Simulation summary

Calculations on SiMe3(OEt) adsorbed on amorphous HfO2 with 6.7 OH per nm² (coverage 0.84 × 10¹⁴ cm⁻², molecular state) with ωB97M-V//r2SCAN+rVV10 (remark: not checked against measurements; one small patch, and a learned potential made the glass) yield an E_ad (negative values indicate attraction to the surface) of -1.47 eV.

Calculations on a free-standing (100) film of 7 cation layers cut from antipolar orthorhombic (Pbca) ZrO2 (indexed on a 10.1 × 5.3 × 5.1 Å cell, bare) with one-shot HSE06 on r2SCAN+rVV10 orbitals and geometries (remark: not checked against measurements; the k-mesh can miss a band edge) yield a depth of the bulk conduction band minimum below the higher of the two surface vacuum levels of 2.98 eV and a χ (bulk CBM, lower-E_vac side) of 2.88 eV.